Relaxed structures from a DFT study of the aqueous cleavage of the Si-O bond of Si(OSiH3)(OH)F-OSiH3 (a cluster model of SiO2) by OH⁻ with N(CH3)4⁺; 3 further explicit waters, its parts already together

They can include metastable forms and fragments. Learned potentials proposed many of the starting structures.

The reactants' complex (4 C, 1 F, 26 H, 1 N, 7 O and 3 Si atoms, singlet), relaxed in B3LYP-D4 in a continuum of water:
42
pbc="F F F"
O -0.796 -1.963 -0.208
Si -1.974 -1.149 -0.857
F -3.087 -2.158 -1.486
O -2.816 -0.207 0.177
Si -3.327 0.062 1.716
O -1.524 -0.205 -2.109
Si -1.863 1.105 -3.044
O 0.148 -1.493 2.226
C 2.481 2.136 1.152
N 1.414 1.958 0.115
C 1.682 0.705 -0.663
C 1.415 3.135 -0.813
C 0.079 1.853 0.789
O 1.509 -2.581 -1.356
O -1.036 -4.538 0.524
O 2.61 -2.47 1.245
H -0.296 -2.128 2.807
H -3.232 -1.181 2.52
H -2.495 1.118 2.338
H -4.738 0.514 1.666
H -2.352 2.221 -2.199
H -0.616 1.51 -3.731
H -2.897 0.757 -4.048
H -0.257 -1.646 1.323
H 3.452 2.197 0.645
H 2.279 3.06 1.706
H 2.457 1.272 1.826
H 0.88 0.57 -1.396
H 1.703 -0.138 0.033
H 2.65 0.809 -1.167
H 0.637 2.982 -1.57
H 2.4 3.204 -1.288
H 1.207 4.039 -0.229
H -0.694 1.761 0.019
H 0.083 0.967 1.432
H -0.084 2.76 1.382
H 1.41 -3.488 -1.682
H 0.611 -2.342 -0.983
H -0.183 -4.733 0.939
H -0.964 -3.586 0.247
H 2.324 -2.554 0.308
H 1.801 -2.136 1.693

The products' complex (4 C, 1 F, 26 H, 1 N, 7 O and 3 Si atoms, singlet), relaxed in B3LYP-D4 in a continuum of water:
42
pbc="F F F"
O -2.545 -0.059 -1.177
Si -1.59 1.254 -1.017
F -2.411 2.437 -1.782
O -0.251 1.057 -1.936
Si 0.375 0.901 -3.446
O 1.282 2.149 0.924
Si 2.091 2.871 -0.312
O -1.226 1.68 0.46
C 0.027 -2.636 -0.498
N 1.07 -2.108 0.441
C 1.874 -3.25 0.986
C 0.408 -1.377 1.57
C 1.971 -1.167 -0.3
O -3.136 -1.498 1.016
O -2.293 0.545 2.594
O -1.788 4.182 1.294
H -2.755 -0.611 -0.376
H 1.526 -0.027 -3.387
H 0.83 2.224 -3.937
H -0.651 0.362 -4.374
H 3.231 3.615 0.28
H 1.219 3.82 -1.052
H 2.64 1.889 -1.284
H 0.307 1.928 0.759
H -0.623 -3.324 0.056
H -0.555 -1.794 -0.886
H 0.531 -3.162 -1.317
H 2.343 -3.777 0.147
H 2.638 -2.846 1.66
H 1.2 -3.921 1.53
H -0.152 -0.532 1.158
H 1.186 -1.019 2.254
H -0.267 -2.07 2.085
H 1.362 -0.352 -0.701
H 2.718 -0.776 0.401
H 2.458 -1.718 -1.112
H -2.867 -0.826 1.694
H -2.498 -2.221 1.113
H -3.013 1.115 2.904
H -1.899 1.019 1.803
H -1.182 4.757 0.804
H -1.584 3.267 0.963

An intermediate (4 C, 1 F, 26 H, 1 N, 7 O and 3 Si atoms, singlet), relaxed in B3LYP-D4 in a continuum of water:
42
pbc="F F F"
O -0.776 -0.486 -1.736
Si 0.876 -0.199 -1.854
F 0.544 0.929 -3.171
O 1.59 1.046 -0.991
Si 1.943 2.617 -1.319
O 1.181 -1.33 -0.559
Si 2.367 -1.252 0.573
O -2.36 -2.521 -0.715
C -2.345 1.879 2.955
N -1.453 1.433 1.837
C -0.082 2.005 2.029
C -1.371 -0.064 1.828
C -2.012 1.912 0.53
O 1.807 -3.874 -2.983
O 0.133 -3.853 -0.678
O 1.842 -1.094 -2.905
H -1.287 0.012 -2.389
H 2.651 3.152 -0.13
H 0.718 3.425 -1.536
H 2.834 2.749 -2.499
H 2.07 -0.285 1.656
H 2.461 -2.603 1.187
H 3.69 -0.918 -0.015
H -1.652 -3.189 -0.615
H -3.342 1.45 2.797
H -1.921 1.523 3.901
H -2.394 2.974 2.946
H -0.154 3.099 2.012
H 0.555 1.646 1.215
H 0.307 1.661 2.994
H -0.961 -0.394 2.79
H -2.379 -0.467 1.682
H -0.716 -0.373 1.007
H -1.355 1.568 -0.275
H -2.056 3.007 0.552
H -3.016 1.489 0.406
H 1.857 -2.891 -2.981
H 1.233 -4.063 -2.212
H 0.454 -4.324 0.106
H 0.493 -2.932 -0.595
H -1.855 -1.746 -1.049
H 1.881 -0.719 -3.796
